GGA-PBEsol run on Bi6Sb3AsSe4 (P1) finished: average distance from As to its 5 nearest neighbors = 2.956 Å